Simulation summary

r2SCAN+U shifted to the HSE06 gap run on Ba2Ce2O5 (C2/m) finished: computed energy difference ΔE (absorption onset minus band gap) = 0.12 eV, absorption threshold for vertical transitions at α = 10 μm⁻¹ = 5.73 eV, absorption coefficient at 589 nm from direct transitions = 0.00 per μm, ideal solar cell efficiency for a 0.5 μm thick absorber with direct absorption only = 14.5 %
r2SCAN+rVV10 shifted to the HSE06 gap run on triclinic C22H24N2NiO8 (P-1, no. 2) finished: computed energy difference ΔE (absorption onset minus band gap) = 0.12 eV
r2SCAN shifted to the HSE06 gap run on monoclinic Fr3BiF7 (Cm, no. 8) finished: computed energy difference ΔE (absorption onset minus band gap) = 0.13 eV, absorption threshold for vertical transitions at α = 10 μm⁻¹ = 1.47 eV, ideal solar cell efficiency for a 0.5 μm thick absorber with direct absorption only = 4.1 %
r2SCAN shifted to the HSE06 gap run on monoclinic Li4SnOsO6 (C2, no. 5) finished: computed energy difference ΔE (absorption onset minus band gap) = 0.03 eV, absorption threshold for vertical transitions at α = 10 μm⁻¹ = 1.89 eV, absorption coefficient at 589 nm from direct transitions = 42 per μm, ideal solar cell efficiency for a 0.5 μm thick absorber with direct absorption only = 16.5 %